* RuFe (R-3m): DFT (PBE) (remark: not the ground state) density of states within about 0.2 eV of the Fermi level 1.206 states/eV per atom, mean Fermi velocity 3.893 10⁵ m/s, spin polarisation near the Fermi level 0.34 %, largest spin moment on one atom 2.097 μB, energy relative to the Cmmm structure -94.62 meV/atom